* La$_8$P$_3$Te$_4$S (R$\bar{3}$m): r2SCAN+rVV10 mean Bader charge (La) 1.58 e, mean Bader charge (P) -1.91 e, mean Bader charge (Te) -1.34 e, mean Bader charge (S) -1.56 e
* K2SrBe2F8 (R-3m): DFT-r2SCAN mean Bader charge (K) 0.90 e, mean Bader charge (Sr) 1.76 e, mean Bader charge (Be) 1.78 e, mean Bader charge (F) -0.89 e
* Y$_3$Ag$_3$Al$_8$ (Immm): DFT-r2SCAN mean Bader charge (Y) 1.55 e, mean Bader charge (Ag) -1.24 e, mean Bader charge (Al) -0.12 e
* HfZr$_2$Ni$_4$Sb$_4$ (I$\bar{4}$2m): DFT-r2SCAN mean Bader charge (Hf) 1.62 e, mean Bader charge (Zr) 1.56 e, mean Bader charge (Ni) -0.73 e, mean Bader charge (Sb) -0.46 e
* CsK2BO3 (Pmmn): DFT-r2SCAN mean Bader charge (Cs) 0.83 e, mean Bader charge (K) 0.82 e, mean Bader charge (B) 2.37 e, mean Bader charge (O) -1.62 e
* CsV$_3$O(PO$_4$)(P$_2$O$_7$)$_2$ (Cm): r2SCAN+U mean Bader charge (Cs) 0.93 e, mean Bader charge (V) 2.34 e, mean Bader charge (P) 3.90 e, mean Bader charge (O) -1.45 e
* SrPdZn$_2$Ga (Imm2): DFT-r2SCAN mean Bader charge (Sr) 1.40 e, mean Bader charge (Pd) -0.82 e, mean Bader charge (Zn) -0.18 e, mean Bader charge (Ga) -0.22 e
* Ca(OH)Cl·4H$_2$O (P$\bar{1}$): r2SCAN+rVV10 mean Bader charge (Ca) 1.67 e, mean Bader charge (O) -1.28 e, mean Bader charge (H) 0.62 e, mean Bader charge (Cl) -0.78 e